DFT results

Formula  Space group  Case  Method  Remark  γ_surf [J/m^2]
orthorhombic Pt3Ni4(010) surface  No. 71  5.4 Å film  DFT (PBEsol)  -  2.5
orthorhombic MgCdTe2(110) surface  No. 26  7.9 Å film  r2SCAN+D4  -  0.4
orthorhombic Ti5VIr6(001) surface  No. 71  12.1 Å film  DFT (PBEsol)  -  2.8
monoclinic KAsF6(001) surface  No. 12  12.6 Å film  HSE06 hybrid DFT  -  0.0
TiZn6  R-3m  (0001) surface, 13.8 Å film  SevenNet-0 (machine-learned potential)  -  0.7
trigonal PbMn2Cl6(11-20) surface  No. 162  9.7 Å film  HSE06 hybrid DFT  -  0.2
PbPo  Fm-3m  (001) surface, 13.1 Å film  LAK  doubtful: it includes the strain energy of another functional's geometry  0.1
tetragonal CaMg5La2(100) surface  No. 139  12.4 Å film  HSE12  doubtful: it includes the strain energy of another functional's geometry  0.7